First-principles data

- Mg2Y3In [Cmmm]: MACE-MPA-0 (machine-learned potential) (remark: without LO-TO splitting) highest zone-center phonon frequency 212 cm-1
- C8H6O4 [P-1], at 1 GPa: HSE06+D3(BJ) (remark: without LO-TO splitting) highest zone-center phonon frequency 3282 cm-1
- ordered BaMg0.5Hg0.5O2 [P2/m]: DFT (PBEsol) (remark: without LO-TO splitting) highest zone-center phonon frequency 773 cm-1
- Ba2Pb4TiO8 [I4/mmm]: MACE-MPA-0 (machine-learned potential) (remark: without LO-TO splitting) highest zone-center phonon frequency 510 cm-1
- Ru3CuAl2 [P3m1]: MACE-MPA-0 (machine-learned potential) (remark: without LO-TO splitting) highest zone-center phonon frequency 301 cm-1
- Na2MgSnS4 [I-42m]: PET-MAD-S 1.6+D3(BJ) (machine-learned potential) (remark: without LO-TO splitting) highest zone-center phonon frequency 388 cm-1
- La3NbO7 [Pnma], -1.2% biaxial strain in the (100) plane: DFT (PBEsol) (remark: without LO-TO splitting) highest zone-center phonon frequency 808 cm-1
- ordered In0.5Al0.5P0.5Sb0.5 [P3m1]: BEEF-vdW (remark: without LO-TO splitting) highest zone-center phonon frequency 393 cm-1
- BePb3S4 [I-42m]: DFT (PBEsol) (remark: without LO-TO splitting) highest zone-center phonon frequency 432 cm-1
- Pd2Ga [C2/m]: DFT (PBEsol) (remark: without LO-TO splitting) highest zone-center phonon frequency 230 cm-1
- TiRuPtAl [I-4m2]: SevenNet-0 (machine-learned potential) (remark: doubtful: it relaxed to a cell whose proportions differ from the given one's by over 8%; without LO-TO splitting) highest zone-center phonon frequency 252 cm-1
- Ba3Co2O6 [I4/mmm]: MACE-MPA-0 (machine-learned potential) (remark: without LO-TO splitting) highest zone-center phonon frequency 492 cm-1
- VMnGa [I4mm]: MACE-MPA-0 (machine-learned potential) (remark: without LO-TO splitting) highest zone-center phonon frequency 273 cm-1
- LiLa2TaO6 [P2_1/c]: DFT (PBEsol) (remark: without LO-TO splitting) highest zone-center phonon frequency 725 cm-1
- TaFeAs [P-62m]: DFT (PBEsol) (remark: without LO-TO splitting) highest zone-center phonon frequency 288 cm-1
- Zr3Pt2NiSi3 [P3m1]: DFT (PBEsol) (remark: without LO-TO splitting) highest zone-center phonon frequency 307 cm-1
- Pd2AuAgSn4 [P-3m1]: HSE06 hybrid DFT (remark: without LO-TO splitting) highest zone-center phonon frequency 173 cm-1
- Ge3H10Cl2N2O4 [P-1]: rVV10 (remark: without LO-TO splitting) highest zone-center phonon frequency 3363 cm-1
- ordered Hg0.5Cd0.5S [R3m]: PET-OMAD-S (machine-learned potential) (remark: without LO-TO splitting) highest zone-center phonon frequency 290 cm-1
- Pt5CuAl4 [P4/mmm]: DFT (PBEsol) (remark: without LO-TO splitting) highest zone-center phonon frequency 365 cm-1
- Sc2Ni6B [Fm-3m]: PET-OMat-S (machine-learned potential) (remark: without LO-TO splitting) highest zone-center phonon frequency 594 cm-1
- Ba2PbScTi2O9 [P-3m1]: MACE-MPA-0 (machine-learned potential) (remark: without LO-TO splitting) highest zone-center phonon frequency 692 cm-1
- PdCu4Ni2 [P-1]: PET-OMat-S (machine-learned potential) (remark: without LO-TO splitting) highest zone-center phonon frequency 245 cm-1
- NiAg5 [Cmmm]: SevenNet-l3i5 (machine-learned potential) (remark: without LO-TO splitting) highest zone-center phonon frequency 187 cm-1